cubic BAs in F-43m, Gd on B's site / hybrid DFT (HSE06) (remark: this charge state isn't settled) / distance from the Gd atom to its nearest neighbour, As (charge +2) 2.49 Å / displacement of the Gd atom from the lattice site (charge +2) 0.94 Å / distance from the Gd atom to its nearest neighbour, As (charge +1) 2.53 Å / displacement of the Gd atom from the lattice site (charge +1) 0.90 Å / distance from the Gd atom to its nearest neighbour, As (charge 0) 2.47 Å / displacement of the Gd atom from the lattice site (charge 0) 1.02 Å